DFT results

r2SCAN run on Pt2Ge3 (Pnma) finished: mass density = 11.48 g/cm^3, E_compound − E_competing phases = -26 meV atom⁻¹, cohesive energy of the solid = 5.01 eV atom⁻¹, N(E_F) = 0.21 per eV per atom
r2SCAN run on α-Al2O3 finished: mass density = 3.99 g/cm^3, cohesive energy of the solid = 6.45 eV atom⁻¹ [measured: density 4 g/cm³ (corundum, ruby), cohesive energy 6.38 eV per atom (rhombohedral, atomization enthalpy at 298 K, thermochemical cycle)]